* wurtzite BP (21-30) surface: r²SCAN surface energy 1.7 J/m²
* NaLiCdSnS4 (P2/m): HSE06+D3 calculated direct band gap 1.48 eV, calculated energy gap including spin-orbit interaction 1.33 eV, density 4.31 g cm⁻³, energy above the convex hull of competing phases 31 meV atom⁻¹
* Pt2CoGa (I4/mmm): r²SCAN density 15.44 g cm⁻³, energy above the convex hull of competing phases 2 meV atom⁻¹, cohesive energy 5.18 eV per atom, density of states at the Fermi level 0.25 per eV per atom
* SrV5As4O17 (P4): r2SCAN+U density 3.99 g cm⁻³
* La15TcO15Se4S8F (Pm): r²SCAN rigidity modulus 32 GPa, modulus of elasticity 86 GPa
* SiAs2O5 (Pbcm): HSEsol calculated direct band gap 5.35 eV, calculated energy gap including spin-orbit interaction 5.17 eV, density 3.34 g cm⁻³, energy above the convex hull of competing phases 34 meV atom⁻¹
* PtReN2 (10-13) surface (P63/mmc): GGA-PBEsol work function Φ 5.2 eV
* Co3ZnB2 (11-21) surface (P6/mmm), non-spin-polarized: r²SCAN surface energy 2.3 J/m²
* LaScGe (I4/mmm): GGA-PBEsol magnetic moment 0.0 Bohr magnetons per atom
* Ga2SeS2 (Cmc21): r2SCAN+rVV10 density 4.43 g cm⁻³, energy above the convex hull of competing phases 81 meV atom⁻¹, cohesive energy 3.66 eV per atom
* Zn11SnTe8Se4 (P1): r2SCAN+rVV10 density 5.60 g cm⁻³
* La2O2(O2) (C2/m): HSE calculated direct band gap 5.44 eV, calculated energy gap including spin-orbit interaction 5.27 eV
* Ba4Y2Au2ThO8 (C2/m): r²SCAN volume per atom 20 Å3/atom
* Cu3S4 (12-30) surface (P63/m): r²SCAN surface energy 0.1 J/m²
* Gd2V2O2Se3 (C2/m), neutral V vacancy, V-rich: r²SCAN formation energy E_f 1.6 eV
* PbGa3Te4 (C2/m): r2SCAN+rVV10 rigidity modulus 12 GPa, modulus of elasticity 32 GPa